Computed values

| Formula | Case | Method | Remark | dNN(Co–Si) [Å] | Radial force constant of the shortest Co–Si pair [eV/Å²] | d(Co–Si) for the 2nd–4th nearest Si atoms [Å] | k_stretch(Co–Si) for the 2nd–4th closest Si atoms to Co [eV/Å²] |
|---|---|---|---|---|---|---|---|
| Si | cobalt on a lattice site, neutral charge state with 1 unpaired electron | HSE | rough, as its electronic state depends on the k-points | 2.33 | 7.0 | 2.34 | 5.2 |